Simulation summary

compound & symmetry & system & functional & result \\
\hline
Cd2Sn2SbAs3 & C2 & vanadium incorporated on the Sn sublattice & the study of a defect (r2SCAN+rVV10, against HSE06's band edges) & defect's formation energy in mid-gap, under the growth that favours it 1.59 eV; defect's formation energy in mid-gap on its cheapest site, under the growth that favours it 1.59 eV \\
titanium tin oxide Ti3SnO8 & Cmmm & - & r2SCAN meta-GGA & electron self-trapping energy 0.16 eV; depth of the self-trapped electron's level 0.83 eV; self-trapping energy of an electron on a metal or metalloid 0.16 eV \\
LiPr2(CN2)2F3 & C2/c & - & r2SCAN+rVV10 & density 4.84 g/cm³; energy above competing phases -1 meV/atom \\
Cu-Au-Sn compound CuAuSn & P6_3/mmc & - & r2SCAN meta-GGA & net moment 0.0 μB per atom \\
Cu-Zn compound Cu7Zn5 & P-1 & - & r2SCAN meta-GGA & energy of formation -0.1 eV per atom \\
Ti4ZnAl11 & P4/mmm & (111) surface & r2SCAN meta-GGA & surface energy 1.6 J/m² \\
lanthanum iron germanide LaFe2Ge2 & I4/mmm & - & r2SCAN meta-GGA & net moment 1.1 μB per atom \\
MoTeSe & P6_3mc & - & rev-vdW-DF2 & density 7.35 g/cm³; energy above competing phases 21 meV/atom \\